Compound & Space group & System & Functional & Remark & Result & experimental value \\
\hline
Ga2PBi & I-42d & (110) surface, 10.4 Å film & SCAN & - & ionization potential 4.77 eV & - \\
As2O6Ra (11-20) surface & P-31m & 9.9 Å thick & r2SCAN meta-GGA & - & ionization potential 7.06 eV & - \\
BCo & Cmcm & - & HISS & - & calculated band gap 0.00 eV & BCo (Pnma): band gap = 0 eV (a metal, no gap) \\
ordered Ge2.5Si4.5C & Pmm2 & Ga incorporated on the Ge sublattice (next to 1 C), 1-in-20 replacement & HSE06 hybrid DFT & - & substitution energy 0.40 eV & - \\
WIr5Al4 & P4/mmm & (110) surface, 8.2 Å film & DFT (PBEsol) & - & surface energy 2.57 J/m² & - \\
Sc8Ta & I4/mmm & neutral Sc vacancy (next to 11 Sc and 1 Ta), 27-atom cell, Ta-rich & PET-OMat-S (machine-learned potential) & - & defect formation energy 1.62 eV & - \\
CaMg2Au2 & P4/mmm & neutral Mg-on-Au antisite, 30-atom cell, from the pure elements & optPBE-vdW & doubtful: it includes the strain energy of another functional's geometry & defect formation energy 1.58 eV & - \\
PdAu2 & R-3m & (11-20) surface, 7.1 Å film & PET-MAD-S 1.6 (machine-learned potential) & - & surface energy 1.31 J/m² & - \\
InGa7P6As2 & Cm & - & HSE06 hybrid DFT & - & energy of formation -0.47 eV per atom & - \\
low cristobalite (O2Si) & - & H incorporated on the O sublattice, 1-in-32 replacement & mBJ & - & net spin moment of the cell 1 μB; largest spin moment on one atom 0.348 μB & - \\
AgF6NiRb2 (110) surface & Fm-3m & 8.9 Å thick & HSE06 hybrid DFT & doubtful & calculated band gap 0.61 eV & - \\
Pt3S3Se7Sn2 & P3m1 & neutral Pt interstitial, 45-site supercell & DFT-LDA & doubtful: the cells may differ in a second way, such as a distortion that only some of them made, so their differences needn't come from the stated change & density of states within about 0.4 eV of the Fermi level 0.221 states/eV per atom & - \\